Calculated properties

Formula & Space group & System & Functional & Remark & Result \\
\hline
CH3C(O)CC(CH3)O/RuAl(100) (Al-terminated) & - & - & r2SCAN+rVV10//rev-vdW-DF2 & the same calculation in rev-vdW-DF2 missed its lab check & reaction energy to form it from the gases CH4, H2O and H2 3.80 eV \\
Si vacancy near the SiO2/Si(001) interface (model 3) & - & in Si, 3.3 Å from interface 2, site coordinated by 4 Si, E_F at the Si VBM, chemical potential referenced to Si & HISS & one site in one model; the defect moves or rebonds away from this site; not checked against measurements & E_f (q = +2) 2.69 eV \\
interstitial O in amorphous Ga-Zn oxide (Ga:Zn = 5:1) & - & at a site where it rests at charge 0 as a peroxide ion, with O bonded to Ga at 1.90 Å, Ga at 2.23 Å, Zn at 2.36 Å, and O bonded to Ga at 1.96 Å, Ga at 2.08 Å, Fermi level at the conduction band minimum, against ½O2 & DD-PBE0 & a learned potential made the glass; not checked against measurements, and a related check on crystals missed; one site in one model & E_f (q = 0) 1.22 eV; E_f (q = -2) -3.53 eV \\
CCHCHCHCC/Al3Ti(110) (Al-terminated) & - & - & rev-vdW-DF2 & this method missed its lab check & formation energy ΔE_f with respect to gaseous CH4 and H2 8.13 eV \\
vacant N site near the junction of Si2N2O with the (001) surface of Si & - & 0.7 Å inside amorphous Si2N2O from interface 2, site with 3 bonds to Si, E_F set at E_V of Si, exchange with N2 molecules & DFT (r2SCAN) & one site in one model; the defect moves or rebonds away from this site; not checked against measurements & E_f (q = +1) 1.12 eV; E_f (q = 0) 2.04 eV; E_f (q = -1) 2.82 eV \\
F_i in a-In-Ga-Zn-O (In:Ga:Zn = 3:2:1) & - & site of a threefold-coordinated fluoride anion at charge -1, F bound to Ga at 2.00 Å and In at 2.30 and 2.51 Å, E_F at the bottom of the conduction band, with respect to ½F2 & DFT (r2SCAN) & a learned potential made the glass; not checked against measurements; one site in one model & E_f (q = -1) -2.98 eV \\
Ti(cyclo[CCHCHCHCH])Cp adsorbed on Si-terminated TiSi(210) (axes b < c < a) & - & - & optB88-vdW//rev-vdW-DF2 & the same calculation in rev-vdW-DF2 missed its lab check & formation energy relative to Ti(s), CH4(g) and H2(g) 8.90 eV \\
atomic H adsorbed on Ru(0001) precovered with 1.9 dmpd per nm² & - & 1.59 nm² cell, dmpd: 2,4-dimethylpentadienyl & rev-vdW-DF2 & this method missed its lab check on clean surfaces & ΔE_form, H2(g) reference -0.47 eV \\
BF adsorbate on Ir(211) & - & - & optB88-vdW//rev-vdW-DF2 & the same calculation in rev-vdW-DF2 missed its lab check & reaction energy to form it from the gases BH3, HF and H2 -3.39 eV \\
nitrogen-on-oxygen substitutional defect in InGaZnO4 (amorphous, low density, 5.24 g/cm³) & - & O site, bond lengths before defect formation: 1.91 Å to Ga, 1.95 Å to Zn, 2.17 Å to In, ε_F at CBM, vs. ½N2 and ½O2 & DFT (r2SCAN) & a learned potential made the glass; not checked against measurements, and a related check on crystals missed; a single hole may be bound too weakly; one site in one model & E_f (q = 0) 4.37 eV \\
Co(cyclo[CCHCHCHCH])Cp adsorbed on Al/Co-terminated CoAl(110) & - & - & optB88-vdW//rev-vdW-DF2 & the same calculation in rev-vdW-DF2 missed its lab check & formation energy relative to Co(s), CH4(g) and H2(g) 10.04 eV \\
CH3NC(CH3)(O)NCH2 adsorbate on Co(0001) & - & - & r2SCAN+rVV10//rev-vdW-DF2 & the same calculation in rev-vdW-DF2 missed its lab check & formation energy w.r.t. CH4(g) + NH3(g) + H2O(g) + H2(g) 4.94 eV \\
MoCp adsorbed on Mo/Si-terminated tetragonal MoSi2(110) & - & - & optB88-vdW//rev-vdW-DF2 & the same calculation in rev-vdW-DF2 missed its lab check & formation energy relative to Mo(s), CH4(g) and H2(g) 4.93 eV \\
nitrogen incorporated in place of oxygen in an amorphous oxide of In, Ga and Zn in the atomic ratio 2:3:1 & - & O site with bond lengths of 1.95, 2.12 Å (O–Ga) and 2.13, 2.30 Å (O–In) before defect formation, ε_F at the CBM, μ = ½E(N2) and ½E(O2) & HSE06 (relaxed in HSE06) & a learned potential made the glass; not checked against measurements, and a related check on crystals missed; one site in one model & E_f (q = +1) 5.60 eV; E_f (q = 0) 4.80 eV; E_f (q = -1) 3.55 eV \\
H adatom on Rh(111) precovered with 11.9 O atoms per nm² & - & in-plane cell area 1.01 nm² & rev-vdW-DF2 & this method missed its lab check on clean surfaces & ΔE_form, H2(g) reference -0.12 eV; adsorption energy difference from the bare surface (positive if weaker) 0.40 eV \\
Ir(CH3NC(CH3)NCH2) surface species on IrAl(110) whose outermost layer consists of Al and Ir atoms & - & - & rev-vdW-DF2 & this method missed its lab check & formation energy ΔE_f with respect to solid iridium and gaseous CH4, NH3 and H2 4.90 eV \\
interstitial H in amorphous Ga-Zn oxide (Ga:Zn = 1:1) & - & mean over 4 sites with 3 Zn around the hydroxyl's O, Fermi level at the conduction band minimum, against ½H2 & hybrid DFT (HSE06) & a learned potential made the glass; not checked against measurements & E_f (q = +1) -0.32 eV \\
interstitial oxygen in amorphous indium zinc oxide (In:Zn = 1:2) & - & at a site where it rests at charge 0 as a peroxide ion, with O bonded to Zn at 1.97 Å, Zn at 2.08 Å, and O bonded to In at 2.13 Å, In at 2.23 Å, Zn at 2.42 Å, Fermi level at the conduction band minimum, against ½O2 & DFT (r2SCAN) & a learned potential made the glass; not checked against measurements, and a related check on crystals missed; a single hole may be bound too weakly; one site in one model & E_f (q = -1) 0.74 eV \\
interstitial chlorine in amorphous indium zinc oxide (In:Zn = 2:1) & - & site where it sits as a chloride ion in charge state -1, Cl bonded to Zn at 2.43 Å and In at 2.55 Å, E_F at the CBM, relative to ½Cl2 & hybrid DFT (HSE06) & a learned potential made the glass; not checked against measurements; one site in one model & E_f (q = -1) -0.30 eV \\
SiFI adsorbed on Ni-terminated δ-Ni2Si(100) (axes b < a < c) & - & - & r2SCAN+rVV10//rev-vdW-DF2 & the same calculation in rev-vdW-DF2 missed its lab check; an adsorbate has partly split & formation energy w.r.t. HF(g) + SiH4(g) + HI(g) + H2(g) -4.01 eV \\
adsorbed CCHCHCHCC on β-phase Mo2N(001) with a mixed Mo–N termination & - & - & rev-vdW-DF2 & this method missed its lab check & formation energy ΔE_f with respect to gaseous CH4 and H2 5.75 eV \\
Cp adsorbed on W(110) & - & - & r2SCAN+rVV10//rev-vdW-DF2 & the same calculation in rev-vdW-DF2 missed its lab check & formation energy ΔE_f with respect to gaseous CH4 and H2 3.92 eV \\
F-doped amorphous Ga-Zn-O (one F_O, Ga:Zn = 1:2) & - & n-type limit (E_F at the CBM), chemical potentials set by ½F2 and ½O2, original first shell of the O site: Ga at 1.82 Å, Zn at 1.92 and 1.99 Å & DFT (r2SCAN) & a learned potential made the glass; not checked against measurements; one site in one model & E_f (q = +1) -0.86 eV \\
CH2CHO adsorbate on Mo(110) & - & - & rev-vdW-DF2 & this method missed its lab check & reaction energy to form it from the gases CH4, H2O and H2 0.61 eV \\
interstitial H near the interface of amorphous HfO2 on amorphous In3GaZn2O8 & - & 3.0 Å into the amorphous In3GaZn2O8 from interface 1, bonded to 1 O at charge +1, bonded to 2 O at charge -1, Fermi level at the VBM of amorphous In3GaZn2O8, against H2 molecules & HISS & one site in one model; not checked against measurements & E_f (q = +1) -3.42 eV \\
atomic Si adsorbed on Si-terminated TaSi2(10-12) & - & - & RPBE//rev-vdW-DF2 & the same calculation in rev-vdW-DF2 missed its lab check & formation energy ΔE_f with respect to gaseous SiH4 and H2 -0.15 eV \\
vacant Si site near the boundary between Si4O5N2 and a Si(001) substrate & - & in Si, 8.9 Å from interface 2, site coordinated by 4 Si, E_F at the Si VBM, chemical potential referenced to Si & hybrid DFT (HSE06) & one site in one model; the defect moves or rebonds away from this site; not checked against measurements & E_f (q = -2) 5.90 eV \\
vacant O site near the boundary between non-crystalline HfO2 and non-crystalline InGa3Zn2O8 & - & 6.3 Å deep in a-InGa3Zn2O8 from interface 1, bonded to 2 Ga and 1 In, for E_F at the valence band edge of a-InGa3Zn2O8 and O2 molecules as the reservoir & hybrid DFT (HSE06) & one site in one model; not checked against measurements & E_f (q = +1) 2.27 eV; E_f (q = 0) 3.61 eV \\
CH3CH2CHC/Mo3Si(110) (Si-terminated) & - & - & RPBE//rev-vdW-DF2 & the same calculation in rev-vdW-DF2 missed its lab check & formation energy ΔE_f with respect to gaseous CH4 and H2 4.38 eV \\
CHCHCHCHC adsorbed on Ni/Si-terminated NiSi(010) (axes b < a < c) & - & - & optB88-vdW//rev-vdW-DF2 & the same calculation in rev-vdW-DF2 missed its lab check; the surface itself rearranges & formation energy ΔE_f with respect to gaseous CH4 and H2 4.57 eV \\
interstitial fluorine in amorphous indium gallium oxide (In:Ga = 1:2) & - & fluoride site at q = -1, bond lengths F–In 2.11 and 2.46 Å, F–Ga 2.12 Å, E_F at the CBM, referenced to ½F2 & HSE06 (relaxed in HSE06) & a learned potential made the glass; not checked against measurements; one site in one model & E_f (q = -1) -3.23 eV \\
titanium nitride & Fm-3m, cubic & neutral nitrogen-site vacancy & PBEsol on r2SCAN geometries & not checked against measurements & formation energy relative to N2 2.77 eV \\